* Fe₅B₂ (Cmmm, #65): PBEsol volume 9.2 Å³/atom